| formula | symmetry | case | method | result |
|---|---|---|---|---|
| AlAu6Ta | P4/mmm | lattice parameters set to TaPt6Al values | EAM (force field) | lowest ω_opt(Γ) (< 0 if imaginary) 72.83 cm-1 |
| AlGaPSb | Pmm2 | - | BLYP | cell volume per atom 26.8 Å³ per atom |